Simulation summary

compound	space group	case	method	calculated energy band gap [eV]
MgCN2	R-3m	-3% uniaxial strain along [11-20]	DD-r2SCANH	6.25